Simulation summary

Crystal & Space group & System & Functional & Remark & Result \\
\hline
bare Ru(0001) & - & reaction SiH3(NiPr2) → SiH2(NiPr2)* + H* (SiH3(NiPr2) = (diisopropylamino)silane) at a full inhibitor layer of butanethiol (bound by BuSH → C4H9S* + ½ H2; 5.7 per nm²), less one molecule per cell,, 1.57 nm² cell, gas at 10 Pa & transition-state theory on r2SCAN+rVV10 & not checked against measurements; from a constrained structure, not a true saddle; other bonds change too; the top may be a constrained point on the way into the layer; with estimated vibrations & common logarithm of the net per-site reaction rate in s⁻¹ at 150 °C, competition from other reactions ignored -7.8; common logarithm of the net per-site reaction rate in s⁻¹ at 250 °C, competition from other reactions ignored -6.6; common logarithm of the net per-site reaction rate in s⁻¹ at 350 °C, competition from other reactions ignored -5.8 \\
reaction Ti(N(CH3)2)(NH2)(Cp)* → Ti(N(CH3)2)(Cp)* + NH2* on N/Ti-terminated TiN(100) & - & - & harmonic transition-state theory on RPBE//rev-vdW-DF2 & - & log10 of the forward rate coefficient in s⁻¹ at 200 °C -0.8; log10 of the forward rate coefficient in s⁻¹ at 300 °C 1.6; log10 of the forward rate coefficient in s⁻¹ at 400 °C 3.3; log10 of the reverse rate coefficient in s⁻¹ per surface site at 300 °C, for unit coverages of the reacting species 7.6 \\
a-In-Zn-O (cation ratio In:Zn = 1:2) & - & In atom (bonded to 6 O; 2.78 Å from the defect) at interstitial H (charge -1; as a hydroxyl; nearest metals Zn at 2.4 Å, In at 2.4 Å, In at 2.8 Å, Zn at 3.0 Å and In at 3.0 Å) & r²SCAN & such values missed their lab check, which had only other elements; a learned potential made the glass; it may ionize in a larger cell; metals trap two of the electrons, and in HSE06 such forms are almost never as stable as charge +1 & C_Q (e²qQ/h) of ¹¹⁵In -147 MHz; η$_{Q}$ 0.47 \\
amorphous W$_{2}$C with one W atom replaced by Cu & - & mean across local environments, one per site & r²SCAN & not checked against measurements; a learned potential made the glass & substitution energy with bulk Cu and bulk W as reference states 0.58 eV \\
amorphous Ti35Al15N50 & - & without spin & PBEsol on rescaled r2SCAN cells & not checked against measurements; a learned potential made the glass & density (ρ) 4.21 g/cm3 \\
pristine W(110) & - & reaction Hf(NMe2)4 → Hf(NMe2)3* + NMe2* (Hf(NMe2)4 = tetrakis(dimethylamido)hafnium) at a full inhibitor layer of methanethiol (bound by MeSH → CH3S* + ½ H2; 8.1 per nm²), 10 Pa gas pressure, 1.48 nm² cell & transition-state theory on rev-vdW-DF2//r2SCAN+rVV10 & not checked against measurements; from a constrained structure, not a true saddle; with estimated vibrations & lg(k/s⁻¹) for the reaction starting from the adsorbed state, 250 °C -43.1 \\
monoclinic ordered Hf$_{0.5}$Zr$_{0.5}$O$_{2}$ & Pc, monoclinic & point defect N$_{i}$, polar orthorhombic phase, Hf and Zr in alternate (001) planes, charge +2, spin 1/2, about C1 symmetry, nucleus: Zr with 6 O at 2.06 to 2.25 Å and 1 N at 2.16 Å, 2.16 Å from the atom with the most spin & DD-PBE0 on HSE06 geometries & the isotropic part lacks core polarization & Zr-91 spin-dipolar hyperfine constant A$_{dip}$ (A∥ = A$_{iso}$ + 2A_dip) -0.56 MHz \\
surface reaction HCOOH_ads → CHOH_ads + O_ads on single-crystal Mo(321) & - & - & rev-vdW-DF2 & this method missed its lab check & activation energy (E$_{a}$) relative to the adsorbed reactant state 0.40 eV; energy of the activated complex relative to the reactant in the gas phase -1.36 eV \\
atomistic model 3 of SiO$_{2}$ on the (001) surface of silicon & - & Si atom (bonded to 1 F at 1.58 Å and 3 O at 1.60 to 1.62 Å; bonded to the added F; 3.6 Å into the amorphous SiO2 from the interface) at a Si dangling bond (backed by three O) with added F (charge 0; 3.9 Å into the amorphous SiO2 from the interface) in a stack & r2SCAN ΔSCF on HSE06 geometries & atoms' shifts narrowly missed their lab check; one small model of the interface; the frozen core made Si's shifts 12% too large in test molecules; includes this model's interface dipole & Si 2p CLS vs. the average BE inside defect-free Si 4.64 eV \\
monoclinic IGZO (InGaZnO$_{4}$) & P2/m, monoclinic & point defect Zn$_{Ga}$, cation-ordered cell, M = 1 μB at charge 0, M = 0 μB at charge -1 & HISS + one-dimensional multiphonon theory with HSE06 coupling & from an extrapolated curve; other routes probably dominate; such values missed their lab check badly, and real capture can be far faster & σ$_{p}$(T = 300 K) for direct multiphonon capture of a hole at a defect of charge -1 2.3e-15 cm² \\
F$_{2}$ bound to hydroxylated monoclinic ZrO$_{2}$(-111), areal density of bridging OH 4.5/nm² & - & coverage 0.75 per nm², reacted: split into 2 × F (on Zr), 1 F-F bond opened & r2SCAN+rVV10 & not checked against measurements & E$_{ads}$ for reactive adsorption from the gas phase (negative if exothermic) -4.43 eV \\
monoclinic hafnium oxide & - & point defect C$_{i}$, net magnetization 0 μB (q = 0), 1 μB (q = -1), metastable geometry for q = -1 & HSE06 & one charge is never the lowest (negative U); the host also self-traps holes; such barriers missed their lab check, and real ones can be far lower & classical barrier for hole capture at charge state -1 (configuration-coordinate diagram) 1.21 eV \\
beta-silicon nitride & - & point defect As$_{N}$, N site, CN = 3 (Si), d$_{avg}$ = 1.74 Å, M = 1 μB (q = -1), 0 μB (q = -2), metastable at q = -1 & HISS & one charge is never the lowest (negative U) & mass-weighted structural difference ΔQ = (Σ m$_{i}$ ΔR_i²)^½ between charge states -1 and -2 2.20 amu^½ Å; maximum atomic displacement between charge states -1 and -2 0.33 Å \\
OH-terminated Cu$_{2}$O(100) (5.6 bridging groups per nm², a model for native Cu oxide) relative to methyl-terminated amorphous SiO$_{2}$ (2.8 Si-CH$_{3}$ and 1.4 OH per nm², a model for SiOCH) & - & initial uptake of bis(ethylcyclopentadienyl)ruthenium after the inhibitor butylphosphonic acid (100 Pa; a layer with a one-molecule gap in each cell wherever it stays, which leaves SiOCH with none), precursor supplied at 10 Pa & transition-state theory on optB88-vdW//r2SCAN+rVV10 (no better than guessing on published processes) & r2SCAN+rVV10 missed its lab check on sticking probabilities; first steps on ideal surfaces, not a film's selectivity; one patch of a glass that a learned potential made; the limits are for a further step that takes 1 s or no time; the slab may have a lower form; this approach missed its lab check on selectivity; uptake on SiOCH may be too high; uptake on oxidised Cu is rough & lower limit of log10 of the uptake rate on oxidized Cu over that on SiOCH at 150 °C -20.0; upper limit of log10 of the uptake rate on oxidised Cu over that on SiOCH at 150 °C -16.3 \\
the gas-phase dissociative electron attachment e⁻ + HfCp2Br → HfCpBr + Cp⁻ & - & - & PBE0-D3(BJ)//ωB97X-D3(BJ) & not checked against measurements; a ground state's spin is unsure & thermodynamic threshold (T = 0 K) 2.85 eV \\
OH adsorbed on Al/Rh-terminated RhAl(110) & - & - & rev-vdW-DF2 & - & d$_{min}$(O–Al), adsorbate O to surface Al 1.97 Å; d$_{min}$(O–Rh), adsorbate O to surface Rh 2.37 Å; O–H bond length in the adsorbate 0.98 Å \\